Q: What does r²SCAN molecular dynamics give for one impact of a neutral 14.3 eV Xe atom on Pt(111) without adsorbates (projectile launched 45° from the normal, aimed to miss one top-layer platinum atom by 0.97 Å and another by 1.34 Å, 0 K substrate, depths taken from the highest host atom, negative above it) (remark: one trajectory, not a mean)?
A: The depth of the projectile (at 90.3 fs) is -1.61 Å, the depth of the projectile (at 94.3 fs) is -1.57 Å, the depth of the projectile (at 133.7 fs) is -1.96 Å, the depth of the projectile (at 174.4 fs) is -2.69 Å, the depth of the projectile (at 234.7 fs) is -3.83 Å and the depth of the projectile (at 275.2 fs) is -4.58 Å.

Q: What does r²SCAN+rVV10 give for the reaction [C4H9S]* + CoCp(CO)2 → [C4H9S]Co(C5H5)(CO)* + CO (CoCp(CO)2 = dicarbonyl(cyclopentadienyl)cobalt) at a full inhibitor layer of butanethiol (bound by BuSH → C4H9S* + ½ H2; 5.7 per nm²), less one molecule per cell, on bare Ru(0001) (1.57 nm² cell) (remark: not checked against measurements; a spectator ligand has slipped on or left its metal)?
A: The reaction energy (from the separated reactants to the adsorbed products) is -1.11 eV.

Q: What does CCSD(T)//PBE0-D3(BJ) give for the gas-phase reaction Hf(NMe2)4 → HfH(NMe2)3 + MeN=CH2 (remark: not checked against measurements)?
A: The reaction enthalpy at 298 K is 188.8 kJ/mol.

Task: estimate the a collision-limit estimate on ωB97M-V//PBE0-D3(BJ) result for the gas-phase reaction TaF4(OiPr) → TaF3(OiPr) + F (remark: not checked against measurements).
Answer: log10 of an upper bound on the high-pressure rate constant in s⁻¹ (200 °C) -46.9, log10 of an upper bound on the high-pressure rate constant in s⁻¹ (300 °C) -35.7 and log10 of an upper bound on the high-pressure rate constant in s⁻¹ (400 °C) -27.8

Q: What does DD-PBE0 on HSE06 geometries give for gallium-site chromium in InGaZnO4 (P2/m) (Ga and Zn ordered in rows, charge 0, spin 3/2, about Cs symmetry, nucleus: In with 6 O at 2.15 to 2.21 Å, 3.63 Å from the atom with the most spin, mean of 2 alike) (remark: the isotropic part lacks core polarization)?
A: The isotropic ¹¹⁵In hyperfine coupling a is 14.8 MHz and the axial ¹¹⁵In hyperfine coupling b (A∥ = a + 2b) is 0.84 MHz.

Task: estimate the r²SCAN+rVV10 result for the reaction O-H* + MoO2Cl2 → O-MoO2Cl* + HCl at a full inhibitor layer of butylphosphonic acid (bound by BuPO3H2 + OH* → PC4H10O3* + H2O; 5.4 per nm²), less one molecule per cell, on OH-terminated amorphous Al2O3 (7.2 OH nm⁻²) (simulation cell cross-section 1.11 nm²) (remark: one patch of a glass that a learned potential made; the reference layer relaxed to a lower form; the slab has a lower form).
Answer: Bader charge of the reacting O atom at the transition state -1.38 e, Bader charge of the reacting H atom at the transition state 0.40 e, Bader charge of the reacting Mo atom at the transition state 2.66 e and Bader charge of the reacting Cl atom at the transition state -0.42 e

Q: What does DD-PBE0 on HSE06 geometries give for C on Si's site next to interstitial O in alpha-quartz SiO2 (P3221) (charge +1, spin 1/2, about C1 symmetry, nucleus: Si with 4 O at 1.61 to 1.62 Å, 2.97 Å from the atom with the most spin) (remark: the isotropic part lacks core polarization)?
A: The isotropic ²⁹Si hyperfine coupling a is 0.28 MHz and the axial ²⁹Si hyperfine coupling b (A∥ = a + 2b) is -0.50 MHz.

Q: What does binary-encounter-Bethe (BEB) theory on Hartree-Fock orbitals with an ωB97M-V threshold give for gaseous c-C4F8O (name: octafluorotetrahydrofuran) (remark: its ionization threshold is unsure)?
A: The peak total electron-impact ionization cross section is 13.1 Å².

Q: What does LDA + Kubo-Greenwood on PBEsol geometries give for random vacancies on the Ta sublattice of TaC (Fm-3m) (24% of Ta sites, equivalent to 12.0 per 100 total lattice sites, no thermal vibrations, isotropic average) (remark: not checked against measurements; some light atoms bonded to each other)?
A: The residual resistivity is 183 μΩ cm and the residual resistivity per defect concentration is 15 μΩ cm per % of sites.

Q: What does r²SCAN+rVV10 give for one Li atom on free-standing graphene with a divacancy whose 4 rim atoms are replaced by N and O in turn (remark: not checked against measurements; the atom falls into the opening, which then holds it; leaving the opening costs more)?
A: The barrier to pass through the sheet from where it lands is 0.00 eV.

Q: What does DFT (PBEsol) give for the band of the rock of CH3 bonded to Si (the 2nd highest in wavenumber of 3 such; one mode per cell) at the reacting site after the step N-H* + SiMe3Cl → N-SiMe2Cl* + CH4 on (0001)-oriented β-Si3N4 with 6.0 NH2 and 6.0 NH surface species per nm² (supercell cross-section 1.5 nm²) (remark: not checked against measurements; the product may have lower forms; rough, from few k-points)?
A: The infrared intensity (per cell, summed over both in-plane directions) is 73 km/mol.

Q: What does r²SCAN+rVV10 give for the etch step (*Si)2(*SiH)SiH + HF(g) + NH3(g) → (*Si)2(*SiH)SiF + H2(g) + NH3(g) (HF replacing H, with NH3 as the proton's relay) on Si(100)-(2×1), with one H on each dimer atom (1.18 nm² cell) (remark: the saddle covers only a later part of the step)?
A: The lower bound on the transition state's imaginary frequency is 647 cm-1.

Q: What does r²SCAN+rVV10 give for a C atom (bonded to H, 2 C and Co; one of 5 alike) of intact adsorbed CoCp(CO)2 on Mo(110) with one threefold-site O atom per two top-layer Mo atoms (2×1 periodicity) (surface concentration Γ = 0.89 nm⁻²)?
A: The bond length C-H is 1.08 Å, the bond length C-C is 1.42 Å, the bond length C-Co is 2.09 Å and the height above the adsorbate-free surface's top heavy atom is 2.8 Å.

Task: estimate the B3LYP-D4/C-PCM with no outer waters result for [Mn(NH2OH)(OH)(H2O)4]⁺ in aqueous solution (octahedral, sextet, ligand bound by 1 amine N, protonated at O on N; ligand, in any protonation state: hydroxylamine).
Answer: highest harmonic wavenumber 3833 cm-1

Task: estimate the transition-state theory on rev-vdW-DF2//r²SCAN+rVV10 result for the reaction [S]* + HfCpCl3 → Cl* + [S]Hf(C5H5)Cl2* (HfCpCl3 = trichloro(cyclopentadienyl)hafnium) at a full inhibitor layer of butanethiol (bound by BuSH → C4H9* + S* + ½ H2; 2.7 per nm²) on clean (110) facet of W (surface cell area 1.48 nm², p = 10 Pa) (remark: not checked against measurements; an unconfirmed saddle; the top may be a constrained point on the way into the layer; with estimated vibrations).
Answer: log10 of the rate constant of the reaction from the adsorbed state in s⁻¹ (250 °C) 4.5

Task: estimate the RPBE result for a single Ru adatom on Cu(111) with Al in a quarter of its top layer (remark: not checked against measurements; functionals disagree on its spin; the added element's arrangement is assumed).
Answer: hopping diffusion barrier in the easiest direction 0.278 eV

Task: estimate the one-shot HSE06 on r²SCAN+rVV10 orbitals and geometries result for a free-standing (110) film of 6 cation layers cut from tetragonal (P42/nmc) Hf0.5Zr0.5O2 (indexed on a 3.6 × 3.6 × 5.2 Å cell, Hf and Zr in alternate planes, 2×1 cell, bare, held to its symmetry) (remark: not checked against measurements).
Answer: energy of the crystal that it was cut from relative to the bulk monoclinic (P21/c) phase 125.9 meV per cation

Task: estimate the HSE06 on r²SCAN geometries result for O on C's site at the antiphase boundary on (110) in SiC (F-43m) (after sliding sideways from the ideal structure, charge 0) (remark: not checked against measurements; the cell has little or no gap).
Answer: segregation energy (on the site nearest the fault plane, negative if bound) -1.823 eV

Q: What does binary-encounter-Bethe (BEB) theory on Hartree-Fock orbitals with an ωB97M-V threshold give for gaseous POI2 (name: diiodooxophosphorus) (remark: not checked against measurements)?
A: The peak total electron-impact ionization cross section is 13.6 Å² and the electron energy at the peak of the ionization cross section is 63 eV.

Q: What does RPBE//rev-vdW-DF2 give for surface fragment Al(Me-amd)Cl2 on the Al/Sc-terminated (111) face of Al3Sc (Me-amd: N,N'-dimethylacetamidinate) (remark: the same calculation in rev-vdW-DF2 missed its lab check; a pose with a barely broken bond is lower; some starts fell apart, so it may be short-lived)?
A: The adsorption energy (negative if bound) is 0.05 eV and the formation energy (against Al(s), CH4(g), NH3(g), HCl(g) and H2(g)) is 2.06 eV.

Task: estimate the PBE0-D3(BJ)/SMD//B3LYP-D4 result for the aqueous cleavage of the Si-N bond of Si(NH2)-NH at a corner of the cage Si4(NH)6, whose other corners bear H (a cluster model of silicon nitride) by HF2⁻ (3 further explicit waters, etchant at 1 mol/L, an alternative to the lowest path found, associative path) (remark: this method missed its lab check; ωB97M-V's Si-N barriers are far below those from measured etch rates).
Answer: Gibbs energy barrier at 25 °C (largest rise from the reactants or any minimum reached first) 42.7 kJ/mol

Task: estimate the optB88-vdW//rev-vdW-DF2 result for cyclo[CCCH2CH2CHCHCHCH2]* → cyclo[CCCH2CH2CCHCHCH2]* + H* on Rh(211) (remark: not checked against measurements).
Answer: reaction energy (each species adsorbed separately) 0.42 eV

Task: estimate the r²SCAN+rVV10 with HSE06 band edges result for tungsten-site carbon in 2H-WSe2 (P63/mmc) (remark: a charge may not be stable).
Answer: highest stable charge 1 e

Task: estimate the DFT (r2SCAN) result for yttrium-site titanium in cubic Y2O3 (Wyckoff 8a site, 6-fold coordinated by O, mean neighbour distance 2.28 Å).
Answer: distance from the Ti atom to its nearest neighbour, O (charge -1) 2.24 Å and displacement of the Ti atom from the lattice site (charge -1) 0.02 Å

Q: What does ωB97X-D3(BJ) give for gaseous BiF⁺ (doublet, cation of: bismuth monofluoride)?
A: The Bi-F distance is 1.946 Å.

Q: What does r²SCAN+rVV10 give for the removal of one surface atom as AlF3(g) on clean RuAl(110) surface after uptake of 8.0 F atoms/nm² (1.00 nm^2 surface supercell) (remark: not checked against measurements; a rebuilt layer, which a real surface needn't reach; an upper bound; r2SCAN+rVV10's magnetism here may be an artefact)?
A: The removal energy (at the easiest site found, with any ligands taken from the surface) is 4.22 eV.

Q: What does LAK ΔSCF on r²SCAN geometries give for a Zn atom (with a share of the trapped electrons; neighbours O at 1.97, 2.00 and 2.01 Å; nearest metal Zn at 2.60 Å; 3.12 Å from the defect) at an O vacancy holding one H (charge -1; as H on metal; the missing O was bonded to 1 Ga and 3 Zn; nearest metals Ga at 1.7 Å, Zn at 2.0 Å, Zn at 2.7 Å, Zn at 3.1 Å and Zn at 3.2 Å) in amorphous indium gallium zinc oxide with an atomic ratio of In:Ga:Zn = 1:3:6 (remark: not checked against measurements; a learned potential made the glass; it may ionize in a larger cell; metals trap two of the electrons, and in HSE06 such forms are almost never as stable as charge +1; without the cell's charged background, about 0.2 eV higher per unit of positive charge)?
A: The core-level Zn 2p binding-energy shift (relative to its element's mean in the defect-free film) is -0.84 eV.

Task: estimate the DFT (r2SCAN) result for cleavage along a (10-10) plane decorated with H interstitials in AlN (P63mc) (wurtzite (B4), planar density of H: 3.24 at./nm² (1 per 2 planar primitive cells), electrically neutral cell, cut through the 1.79 Å interlayer gap, termination: Al and N on both sides, H on the relaxed post-cleavage surface).
Answer: Bader charge of H 0.39 e, shortest H-N distance 1.022 Å, height of H above the outermost host atom 0.83 Å and magnetic moment of H 0.00 μB

Task: estimate the ωB97M-V//ωB97X-D3(BJ) result for the gas-phase fragmentation of HfOBr⁺ to O⁺ and neutral HfBr (remark: not checked against measurements).
Answer: dissociation energy at 0 K 13.58 eV

Q: What does LAK on r²SCAN geometries give for an O atom (bonded to 3 In and 1 Zn; 2.80 Å from the defect) at an O vacancy holding two H (charge 0; as two H on metals; the missing O was bonded to 4 In; nearest metals In at 2.3 Å, In at 2.6 Å, In at 2.6 Å, In at 2.8 Å and Zn at 3.0 Å) in In-Zn-O in the amorphous phase (In:Zn at. ratio 1:2) (remark: such values missed their lab check; a learned potential made the glass)?
A: The quadrupole coupling C_Q of ¹⁷O is 2.23 MHz.

Task: estimate the r²SCAN+rVV10 result for CHF3 on the bare In2O3(111) surface, bixbyite structure (adsorbed as the whole molecule, 0.56 per square nanometre) (remark: not checked against measurements).
Answer: adsorption energy (negative if bound) -0.63 eV

Task: estimate the harmonic transition-state theory on optB88-vdW//rev-vdW-DF2 result for the surface step Al(CH3)* + H* → Al* + CH4* on a CoAl(110) surface terminated by both Al and Co (remark: the same calculation in rev-vdW-DF2 missed its lab check on barriers; a lower path, on which other bonds change too, may exist).
Answer: log10 of the forward rate constant in s⁻¹ (200 °C, per site at unit coverages) -9.8, log10 of the forward rate constant in s⁻¹ (300 °C, per site at unit coverages) -6.0, log10 of the forward rate constant in s⁻¹ (400 °C, per site at unit coverages) -3.2 and log10 of the backward rate constant in s⁻¹ (300 °C, per site at unit coverages) 1.6